Computed values

Calculations on CuAu2Pt3 [P-3m1] (-0.5% uniaxial strain along [1-100]) with SevenNet-l3i5 (machine-learned potential) yield an energy relative to the unstrained cell of 0.190 meV/atom and a uniaxial stress, positive in tension of -0.754 GPa.

Calculations on Ba3NiO4 [I4/mmm] with DFT-PBEsol yield a computed smallest direct gap of 1.520 eV.